DFT results

formula & system & theory & remark & result \\
\hline
H$_{3}$PO$_{4}$-assisted Si(NH$_{2}$)$_{2}$F-NH$_{2}$ + H2O reaction (aqueous Si–N cleavage, silicon nitride cluster model) & 3 further explicit waters, etchant at 1 mol/L, associative path & ωB97M-V/SMD//B3LYP-D4 & this method missed its lab check; the change with temperature is unreliable; another of the molecules may react from a side branch more easily; ωB97M-V's Si-N barriers are far below those from measured etch rates & Gibbs energy barrier at 80 °C (largest rise from the reactants or any minimum reached first) 49.6 kJ/mol; log10 of the Eyring rate per bond in s⁻¹ (80 °C, 1 mol/L of etchant) 5.5; Gibbs energy barrier at 160 °C (largest rise from the reactants or any minimum reached first) 51.1 kJ/mol; log10 of the Eyring rate per bond in s⁻¹ (160 °C, 1 mol/L of etchant) 6.8 \\
aqueous cleavage of the Si-O bond of Si(OSiH3)2(O⁻)-OSiH3 (a cluster model of SiO2 in an alkali) by OH⁻ & 3 further explicit waters, etchant at 1 mol/L, associative path & ωB97M-V/SMD//B3LYP-D4 & this method missed its lab check; the change with temperature is unreliable; continuum solvation is poor at so high a charge & Gibbs energy barrier at 80 °C (largest rise from the reactants or any minimum reached first) 89.3 kJ/mol; log10 of the Eyring rate per bond in s⁻¹ (80 °C, 1 mol/L of etchant) -0.3 \\